We ran r²SCAN+rVV10 with HSE06 band edges on I41/amd TiO2(101) on Fm-3m CaF2(111) and found that its valence band lineup (TiO2 measured from CaF2) is 2.43 eV and its conduction band lineup (TiO2 measured from CaF2) is -3.47 eV.
We ran r²SCAN+rVV10 with HSE06 band edges on cubic CdTe (110) deposited on rutile CoF2 (100) and found that its valence band lineup (CdTe measured from CoF2) is 1.95 eV and its conduction band lineup (CdTe measured from CoF2) is -1.72 eV.
We ran r²SCAN+rVV10 with HSE06 band edges on cubic RuGe (110) deposited on cubic Sc2O3 (110) and found that its valence band lineup (RuGe measured from Sc2O3) is 3.69 eV and its conduction band lineup (RuGe measured from Sc2O3) is -1.45 eV.
We ran r²SCAN+rVV10 with HSE06 band edges on trigonal SiO2 (01-11) deposited on hexagonal CdSe (11-20) and found that its valence band lineup (SiO2 measured from CdSe) is -2.91 eV and its conduction band lineup (SiO2 measured from CdSe) is 3.50 eV.
When orthorhombic Sb2Se3 (100) deposited on chalcopyrite MgGeP2 (001) is calculated with r²SCAN+rVV10 with HSE06 band edges, the valence band lineup (Sb2Se3 measured from MgGeP2) is 0.38 eV and the conduction band lineup (Sb2Se3 measured from MgGeP2) is -0.36 eV.
When tetragonal ZnSnP2 (110) deposited on tetragonal Ga2AsP (112) [zincblende (110)], coincidence cell 3 is calculated with hybrid DFT (HSE06) (remark: not checked against measurements), the valence band lineup (ZnSnP2 measured from Ga2AsP) is -0.13 eV and the conduction band lineup (ZnSnP2 measured from Ga2AsP) is -0.17 eV.
When cubic AlSb (110) deposited on M'-GdTaO4 (010) is calculated with r²SCAN+rVV10 with HSE06 band edges (remark: 4f levels left out), the valence band lineup (AlSb measured from GdTaO4) is 4.37 eV and the conduction band lineup (AlSb measured from GdTaO4) is 0.32 eV.
When Pnnm RuSb2(010) on P63mc AlN(10-10) is calculated with r²SCAN+rVV10 with HSE06 band edges, the valence band lineup (RuSb2 measured from AlN) is 2.31 eV and the conduction band lineup (RuSb2 measured from AlN) is -2.81 eV.
We ran r²SCAN+rVV10 with HSE06 band edges on triclinic HfZrO4 (101) [baddeleyite (-101)] deposited on orthorhombic Pb3O4 (100) and found that its valence band lineup (HfZrO4 measured from Pb3O4) is -0.99 eV and its conduction band lineup (HfZrO4 measured from Pb3O4) is 2.64 eV.
We ran r²SCAN+rVV10 with HSE06 band edges on F-43m BeTe(110) on I-42d CdSnP2(110), fit 4 (remark: this method missed its lab check) and found that its valence band lineup (BeTe measured from CdSnP2) is -0.14 eV and its conduction band lineup (BeTe measured from CdSnP2) is 1.05 eV.
When rock-salt MgO (100) deposited on trigonal Ge2Sb2Te5 (0001) is calculated with r²SCAN+rVV10 with HSE06 band edges, the valence band lineup (MgO measured from Ge2Sb2Te5) is -1.65 eV and the conduction band lineup (MgO measured from Ge2Sb2Te5) is 4.71 eV.
When monoclinic MgWO4 (110) deposited on cubic ScF3 (110) is calculated with r²SCAN+rVV10 with HSE06 band edges, the valence band lineup (MgWO4 measured from ScF3) is 2.62 eV and the conduction band lineup (MgWO4 measured from ScF3) is -1.36 eV.
We ran r²SCAN+rVV10 with HSE06 band edges on cubic SrZrO3 (110) deposited on perovskite SrBiO3 (010) and found that its valence band lineup (SrZrO3 measured from SrBiO3) is -1.59 eV and its conduction band lineup (SrZrO3 measured from SrBiO3) is 2.17 eV.
When tetragonal Ag2BaGeS4 (110) deposited on cubic Ar (110) is calculated with r²SCAN+rVV10 with HSE06 band edges, the valence band lineup (Ag2BaGeS4 measured from Ar) is 6.42 eV and the conduction band lineup (Ag2BaGeS4 measured from Ar) is -2.36 eV.
When cubic YN (100) deposited on orthorhombic P (010) is calculated with r²SCAN+rVV10 with HSE06 band edges, the valence band lineup (YN measured from P) is 0.13 eV and the conduction band lineup (YN measured from P) is 0.80 eV.
We ran r²SCAN+rVV10 with HSE06 band edges on P4/nmm CaHBr(001) on Pnma GeSe(100) and found that its valence band lineup (CaHBr measured from GeSe) is -2.46 eV and its conduction band lineup (CaHBr measured from GeSe) is 1.36 eV.
We ran r²SCAN+rVV10 with HSE06 band edges on trigonal SiO2 (10-10) deposited on γ-Bi2MoO6 (120) and found that its valence band lineup (SiO2 measured from Bi2MoO6) is -1.16 eV and its conduction band lineup (SiO2 measured from Bi2MoO6) is 3.66 eV.
When tetragonal ZnSnP2 (101) deposited on tetragonal MgSiAs2 (101), coincidence cell 2 is calculated with r²SCAN+rVV10 (remark: not checked against measurements), the valence band lineup (ZnSnP2 measured from MgSiAs2) is 0.22 eV and the conduction band lineup (ZnSnP2 measured from MgSiAs2) is 0.07 eV.
We ran r²SCAN+rVV10 with HSE06 band edges on orthorhombic AlInN2 (010) [wurtzite (10-10)] deposited on orthorhombic SrGd2O4 (101) (remark: 4f levels left out) and found that its valence band lineup (AlInN2 measured from SrGd2O4) is 1.68 eV and its conduction band lineup (AlInN2 measured from SrGd2O4) is -0.90 eV.
When P-421m BaSe3(001) on P41212 SiO2(001) is calculated with r²SCAN+rVV10 with HSE06 band edges, the valence band lineup (BaSe3 measured from SiO2) is 3.42 eV and the conduction band lineup (BaSe3 measured from SiO2) is -2.28 eV.
We ran r²SCAN+rVV10 with HSE06 band edges on orthorhombic InPO4 (011) deposited on cubic ZrO2 (110) and found that its valence band lineup (InPO4 measured from ZrO2) is -0.48 eV and its conduction band lineup (InPO4 measured from ZrO2) is -0.94 eV.
We ran r²SCAN+rVV10 with HSE06 band edges on hexagonal WS2 (0001) deposited on orthorhombic LaGaO3 (110) and found that its valence band lineup (WS2 measured from LaGaO3) is 1.61 eV and its conduction band lineup (WS2 measured from LaGaO3) is -2.39 eV.
We ran r²SCAN+rVV10 with HSE06 band edges on Fm-3m ZrO2(111) on P-3m1 CaCd2Sb2(0001) and found that its valence band lineup (ZrO2 measured from CaCd2Sb2) is -4.49 eV and its conduction band lineup (ZrO2 measured from CaCd2Sb2) is -0.08 eV.
We ran r²SCAN+rVV10 with HSE06 band edges on F-43m GaAs(110) on F-43m AlAs(110) and found that its valence band lineup (GaAs measured from AlAs) is 0.65 eV. In the lab, the interface of GaAs with AlAs shows a valence band offset of 0.45 eV (in size, film, (100) face, epitaxial heterostructure, from AlxGa1-xAs/GaAs studies).